Calculated properties

When KMo4O8 (space group I4/m, #87) is calculated with r²SCAN+U+rVV10, the average volume per atom is 13 Å^3/atom.
When KGa2TiSbO8 (space group P4_2/m, #84) is calculated with DFT (r2SCAN), the average volume per atom is 12 Å^3/atom.
When Na2Ti6O11 (space group C2/m, #12) is calculated with DFT (r2SCAN), the average volume per atom is 11 Å^3/atom.
When Na2MnTeO6 (space group P-31c, #163) is calculated with r²SCAN+rVV10, the average volume per atom is 12 Å^3/atom.